Task: estimate the r2SCAN result for IrO2 in Pnma.
Answer: magnetization M 0.00 Bohr magnetons per atom

Task: estimate the r2SCAN result for triclinic Y3NiHfN5 in #2 (remark: the magnetic order is undecided).
Answer: largest local moment 0.11 μB, spontaneous magnetization 0.01 T, magnitude of the spin polarisation of the Fermi-level density of states 40 % and energy change from FM to the most stable non-FM ordering 3 meV per magnetic atom

Q: What does r2SCAN+DMFT at 800 K with U = 8 eV, J = 1.01 eV and a fixed double counting, paramagnetic give for orthorhombic Sc2Nb3Mn9Al in #74 (u: 8.0, j: 1.01, double counting: fixed, bands: r2scan, kelvin: 800)?
A: The DMFT bandgap Eg in the PM phase is 0.0 eV, the max. long-lived local moment mz (DMFT, PM phase) is 1.41 μB and the maximum instantaneous local moment along a single axis (DMFT) is 2.52 μB.

Q: What does r2SCAN give for the (001) surface of SrCa3Pb2Sn2Po6Te2 in Fmmm?
A: The surface formation energy is 0.26 J/m^2.